DFT results

When Bi_{Si} (site 1 of 2) in Pd6GeSi2 (space group P3, #143) (1 in 6) is calculated with r2SCAN, the D(E) averaged from about 0.4 eV below to about 0.4 eV above EF is 0.202 states/eV per atom. When ordered Zr0.75Ti0.25Te2 (space group P2/m, #10) is calculated with r2SCAN+rVV10 (remark: doubtful: the average over energy may be far from the value at the Fermi level itself, and can even change the other way), the D(E) averaged from about 0.4 eV below to about 0.4 eV above EF is 0.304 states/eV per atom. When Sn substituting for Si in 1H-CaAlSi (space group P-6m2) (1 in 8) is calculated with PBE+D3, the D(E) averaged from about 0.4 eV below to about 0.4 eV above EF is 0.337 states/eV per atom. We ran PBE+D3(BJ) on neutral Si_{Sn} (next to 4 Ge) in ordered Sn0.2Si0.3Ge0.5 (space group Cm, #8) (30-atom cell) and found that its D(E) averaged from about 0.4 eV below to about 0.4 eV above EF is 0.065 states/eV per atom. We ran PBEsol on neutral V_{Si} in Hf3Si2 (space group P4/mbm, #127) (30-atom cell) and found that its D(E) averaged from about 0.4 eV below to about 0.4 eV above EF is 0.732 states/eV per atom. When Nb3RuN4 (space group P3m1, #156) (under -0.75% of biaxial strain in the (0001) plane) is calculated with PBEsol, the D(E) averaged from about 0.4 eV below to about 0.4 eV above EF is 0.478 states/eV per atom. When Y2PCl3 (space group P4/mmm, #123) is calculated with PBEsol (remark: doubtful), the D(E) averaged from about 0.4 eV below to about 0.4 eV above EF is 0.211 states/eV per atom. We ran PBE on In_{Zn} in Ag2Zn (space group I4/mmm, #139) (1 in 9) and found that its D(E) averaged from about 0.4 eV below to about 0.4 eV above EF is 0.283 states/eV per atom. When Cs_{Ba} in Ba2CaOsO6 (space group Fm-3m, #225) (1 in 8) is calculated with PBEsol (remark: not the ground state; doubtful), the D(E) averaged from about 0.4 eV below to about 0.4 eV above EF is 0.455 states/eV per atom and the spin polarization P close to the Fermi level is 40.11 %. When P_{N} in rock-salt titanium mononitride (1 in 16) is calculated with PBEsol, the D(E) averaged from about 0.4 eV below to about 0.4 eV above EF is 0.419 states/eV per atom. When CrCo3Si4 (space group R3, #146) is calculated with r2SCAN, the D(E) averaged from about 0.4 eV below to about 0.4 eV above EF is 0.490 states/eV per atom, the spin polarization P close to the Fermi level is -36.32 % and the highest spin magnetic moment among all atomic sites is 1.075 μ_B. We ran r2SCAN on Au_{Pd} in Heusler LiPd2Ge (1 in 16) and found that its D(E) averaged from about 0.4 eV below to about 0.4 eV above EF is 0.420 states/eV per atom. When Hf4TiCrC2N4 (space group Amm2, #38) is calculated with LDA, the D(E) averaged from about 0.4 eV below to about 0.4 eV above EF is 0.323 states/eV per atom, the spin polarization P close to the Fermi level is 5.21 % and the highest spin magnetic moment among all atomic sites is 2.171 μ_B. We ran PBE on MgB2Si2 (space group P2_1/c, #14) and found that its D(E) averaged from about 0.4 eV below to about 0.4 eV above EF is 0.245 states/eV per atom. We ran LDA on Sb_{Nb} in NbSiC2 (space group P6_3mc, #186) (1 in 8) and found that its D(E) averaged from about 0.4 eV below to about 0.4 eV above EF is 0.412 states/eV per atom. When neutral V_{Ti} in Ti2CN (space group R-3m, #166) (28-atom cell) is calculated with rSCAN, the D(E) averaged from about 0.4 eV below to about 0.4 eV above EF is 0.201 states/eV per atom. We ran WC on VTaC2 (space group I4_1/amd, #141) and found that its D(E) averaged from about 0.4 eV below to about 0.4 eV above EF is 0.501 states/eV per atom. We ran PBEsol on ullmannite-type PdSbS (space group P213) and found that its D(E) averaged from about 0.4 eV below to about 0.4 eV above EF is 0.402 states/eV per atom. When NaPdPb (space group Fmmm, #69) is calculated with PBE, the D(E) averaged from about 0.4 eV below to about 0.4 eV above EF is 0.380 states/eV per atom. When neutral V_{Si} in FeB-type lanthanum monosilicide (32-atom cell) is calculated with PBEsol, the D(E) averaged from about 0.4 eV below to about 0.4 eV above EF is 0.876 states/eV per atom. When the (11-20) surface of NiAs-type ZrTe (space group P63/mmc) (3.7 Å film) is calculated with PBEsol, the D(E) averaged from about 0.4 eV below to about 0.4 eV above EF is 1.189 states/eV per atom. We ran PBE on a neutral Cu vacancy in PtCuSn2 (space group P-6m2) (32-atom cell) and found that its D(E) averaged from about 0.4 eV below to about 0.4 eV above EF is 0.391 states/eV per atom. When Sn_{Pb} in Ag5Pb2O6 (space group P-31m, #162) (1 in 4) is calculated with r2SCAN, the D(E) averaged from about 0.4 eV below to about 0.4 eV above EF is 0.113 states/eV per atom. When Mo_{Ta} in Ta3CN2 (space group R32, #155) (1 in 12) is calculated with r2SCAN, the D(E) averaged from about 0.4 eV below to about 0.4 eV above EF is 0.382 states/eV per atom. We ran PBE on neutral V_{Fe} in marcasite iron ditelluride (space group Pnnm, #58) (24-atom cell) and found that its D(E) averaged from about 0.4 eV below to about 0.4 eV above EF is 0.485 states/eV per atom, its spin polarization P close to the Fermi level is -4.68 % and its highest spin magnetic moment among all atomic sites is 0.125 μ_B. We ran LDA on P_{Se} in a sheet of HfSe2 (hafnium diselenide) (5.56% P) and found that its D(E) averaged from about 0.4 eV below to about 0.4 eV above EF is 0.238 states/eV per atom. When P_{N} (site 2 of 3) in ordered Hf0.25Ti0.75N (space group Pmmm, #47) (25% P) is calculated with r2SCAN, the D(E) averaged from about 0.4 eV below to about 0.4 eV above EF is 0.449 states/eV per atom. When neutral V_{In} in Na2Li4InSb (space group R-3m, #166) (32-atom cell) is calculated with r2SCAN, the D(E) averaged from about 0.4 eV below to about 0.4 eV above EF is 0.269 states/eV per atom. When Nb2TiMoN4 (space group P-3m1, #164) is calculated with PBE, the D(E) averaged from about 0.4 eV below to about 0.4 eV above EF is 0.494 states/eV per atom. We ran SCAN on P_{Si} (site 5 of 5) in ordered Sn0.375Si0.625 (space group P3m1, #156) (5% P) (remark: doubtful) and found that its D(E) averaged from about 0.4 eV below to about 0.4 eV above EF is 0.190 states/eV per atom. When GaVC2 (space group P3m1, #156) is calculated with PW91, the D(E) averaged from about 0.4 eV below to about 0.4 eV above EF is 0.368 states/eV per atom. We ran r2SCAN on neutral V_{Te} in Sc6GaTe2 (space group P-62m, #189) (27-atom cell) and found that its D(E) averaged from about 0.4 eV below to about 0.4 eV above EF is 1.042 states/eV per atom.